Computed values

HSE06 gives Sc-site Ta (14-fold site) in Mg5Sc3 (space group Cmmm, #65) (on 1 of 12 sublattice sites) a substitution energy of 1.73 eV.